We ran r²SCAN on a neutral monovacancy in Na (space group No. 229) (32-atom simulation cell) and found that its largest displacement magnitude among host-lattice atoms is 0.215 Å. We ran MS2 on Ni3Ti-type TiPt$_{3}$ and found that its mean density of states in a window of roughly ±0.4 eV centred on E$_{F}$ is 0.507 states/eV per atom. We ran PBEsol on a N substitutional on O (site 3 of 4) in SrZrGe$_{2}$O$_{7}$ (space group No. 5) (1-in-21 replacement) (remark: doubtful) and found that its calculated largest eigenvalue gap in the neighborhood of the Fermi level is 2.475 eV. We ran r²SCAN on the (110) face of PdNi$_{2}$Al$_{3}$ (space group No. 123) (10.3 Å slab) and found that its mean nearest-neighbor separation is 2.464 Å, its geometric slab thickness excluding atomic radii is 8.365 Å and its smallest interatomic separation is 2.370 Å. When a neutral Al vacancy (site 1 of 2) in MgAl2Se4 (space group I-4) (35-atom cell) is calculated with DD-r2SCANH (remark: doubtful), the calculated largest eigenvalue gap in the neighborhood of the Fermi level is 1.469 eV. We ran r2SCAN+D4 on a sheet of SrI$_{2}$ (space group No. 166) (1 ML) and found that its cleavage energy E$_{cl}$ is 0.11 J/m^2. We ran BEEF-vdW on NbSn$_{4}$S$_{6}$Se$_{4}$ (space group No. 156) and found that its mean density of states in a window of roughly ±0.4 eV centred on E$_{F}$ is 0.191 states/eV per atom. When In$_{2}$SbSe (space group No. 123) is calculated with PBEsol, the ΔE$_{f}$ is -0.25 eV atom⁻¹. We ran MS1 on the (11-20) face of CaZrO$_{3}$ (space group No. 161) (5.6 Å slab) and found that its conduction band minimum below the vacuum level is 1.76 eV. When Ti$_{6}$Co$_{2}$NiPd$_{3}$ (space group No. 65) is calculated with mBEEF (remark: doubtful: it includes the strain energy of another functional's geometry), the ΔE$_{f}$ is -0.49 eV atom⁻¹. We ran r²SCAN on Ni substituting for Hg in Cu2HgSnTe4 (space group I-42m) (1 in 4) (remark: doubtful) and found that its energy of substitution is 0.47 eV. When the (11-20) face of α-MoB$_{2}$ (6.0 Å slab) is calculated with r2SCAN+rVV10, the calculated energy band gap is 0.00 eV. Measurements on bulk MoB2 (hexagonal, P6/mmm) find a band gap of 0 eV (metallic, no gap).